Computed values

crystal & symmetry & system & functional & remark & surface energy [J/m^2] \\
\hline
TaNiGe & Pnma & (010) surface, 3.7 Å film & PET-OMat-S (machine-learned potential) & - & 1.86 \\
CoMn$_3$ & P4/mmm, No. 123 & (110)-oriented surface, slab thickness = 5.9 Å & SevenNet-l3i5 (machine-learned potential) & - & 2.26 \\
silver(I) nitrate & P2$_1$2$_1$2, No. 18 & (001)-oriented surface, slab thickness = 15.3 Å & r2SCAN+SOC & - & 0.29 \\
Mg$_5$CaP$_4$ & P$\bar{3}$m1, No. 164 & (11$\bar{2}$0)-oriented surface, slab thickness = 8.4 Å & BEEF-vdW & - & 0.94 \\
Pt$_8$Ta & I4/mmm, No. 139 & (001)-oriented surface, slab thickness = 7.8 Å & SG4 & doubtful: it includes the strain energy of another functional's geometry & 2.63 \\
InZr$_2$ & C2/m, No. 12 & (001)-oriented surface, slab thickness = 20.7 Å & r2SCAN & - & 1.53 \\
PdGeBi & C2/m, No. 12 & (100)-oriented surface, slab thickness = 8.8 Å & HSE06 & doubtful: it includes the strain energy of another functional's geometry & 0.47 \\
AgCuIn$_{2}$Te$_{4}$(100) surface & I$\bar{4}$2m & 6.3 Å film & HSE06 & - & 0.61 \\
Pt$_2$Ta & Pnma, No. 62 & (001)-oriented surface, slab thickness = 4.3 Å & EAM (force field) & - & 2.33 \\
NiCo & C2/m, No. 12 & (001)-oriented surface, slab thickness = 3.8 Å & r2SCAN & doubtful: it includes the strain energy of another functional's geometry & 2.34 \\
BPSe$_4$ & I$\bar{4}$, No. 82 & (100)-oriented surface, slab thickness = 5.6 Å & r2SCAN & - & 0.30 \\
AlCuNb & I4mm, No. 107 & (110)-oriented surface, slab thickness = 4.1 Å & PBEsol & - & 1.93 \\